We ran HSE06 on Al6AsP5 (space group P31m) (remark: doubtful: it includes the strain energy of another functional's geometry) and found that its mixing energy relative to AlP and AlAs in the P63mc structure is 2.166 meV atom⁻¹.
We ran HSE06 on Al6As5P (space group P31m) (remark: doubtful: it includes the strain energy of another functional's geometry) and found that its mixing energy relative to AlP and AlAs in the P63mc structure is 2.053 meV atom⁻¹.